DFT results

When tetragonal Hf$_{3}$C$_{2}$N in I4/mmm is calculated with MS-PBEl, the ΔE$_{f}$ is -1.28 eV/atom.
We ran PBEsol on TiAl2Si in Cmcm and found that its average volume per atom is 15.2 Å3/atom.
When tetragonal Zr$_{6}$Ti$_{4}$AgAu in I4/mmm is calculated with HSE06 (remark: without LO-TO splitting), the top zone-centre optical mode is 235 cm-1.
We ran AM05 on Ta2Ti3Mn in R-3m and found that its DOS within ~0.2 eV of E$_{F}$ is 0.865 states/eV per atom.
We ran PBEsol on SrPbMgO2ICl in Cm (on the lattice of SrPbCdO2ICl) (remark: without LO-TO splitting) and found that its top zone-centre optical mode is 573 cm-1.
We ran HSE06 on BaMgPt2In in F222 and found that its DOS within ~0.4 eV of E$_{F}$ is 0.416 states/eV per atom.
We ran QSGW on cubic LiYC in F-43m and found that its calculated lowest direct band-gap energy E$_{dir}$ is 1.732 eV.
When rhombohedral CdZn$_{3}$O$_{4}$ in R-3m is calculated with MACE-MPA-0+D3(BJ) (machine-learned potential) (remark: without LO-TO splitting), the top zone-centre optical mode is 510 cm-1.
We ran PBEsol on triclinic V$_{2}$Al$_{2}$Zn in P-1 and found that its average distance between Zn and its 12 nearest neighbours is 2.736 Å.
We ran EAM (force field) on tetragonal NiAg$_{3}$ in P4/mmm and found that its isotropic shear modulus μ (Hill approximation) is 36.08 GPa, its E$_{VRH}$ is 97.64 GPa, its elastic constant C$_{11}$ is 174.3 GPa, its elastic constant C$_{12}$ is 65.05 GPa, its elastic constant C$_{13}$ is 97.55 GPa and its elastic constant C$_{33}$ is 130.0 GPa.
We ran PBEsol on TbCu2Al3 in P6/mmm and found that its ΔE$_{f}$ is -0.43 eV/atom.
We ran PBEsol on Zr2CAs in R3m and found that its average volume per atom is 16.0 Å3/atom.
We ran PBEsol on hexagonal Zr$_{4}$AgSnC$_{2}$ in P-6m2 and found that its calculated energy gap is 0.00 eV.
We ran HSEsol on orthorhombic Cu$_{2}$GeS$_{3}$ in Imm2 and found that its average volume per atom is 18.0 Å3/atom.
We ran evGW@r²SCAN on rhombohedral Tl$_{2}$FBr in R-3m (on the lattice of Cs2FBr) and found that its calculated energy gap is 4.94 eV.
When CuSi2P3 in Imm2 (-3% biaxial strain in the (100) plane) is calculated with mBEEF, the average volume per atom is 17.0 Å3/atom.